InAl<sub>5</sub>PAs<sub>5</sub> (space group Pmm2, #25) (at p = 2 GPa) was studied in r2SCAN (remark: without LO-TO splitting), where its highest phonon wavenumber at q = 0 (without LO–TO splitting) equals 428 cm⁻¹.

VN (space group I4<sub>1</sub>md, #109) was studied in optPBE-vdW (remark: doubtful: the gap is so narrow that the bands may be crossed or inverted), where its calculated lowest direct bandgap equals 0.097 eV.